CsRhUSe3 (space group Cmcm) was studied in r2SCAN+rVV10, where its shortest Rh–Se distance equals 2.44 Å, its shortest U–Se distance equals 2.80 Å and its shortest Cs–Se distance equals 3.56 Å.

Within r2SCAN+rVV10, Mn<sub>3</sub>CrSe<sub>8</sub> (space group R-3m) is found to have a shortest Mn–Se distance of 2.48 Å and a shortest Cr–Se distance of 2.50 Å.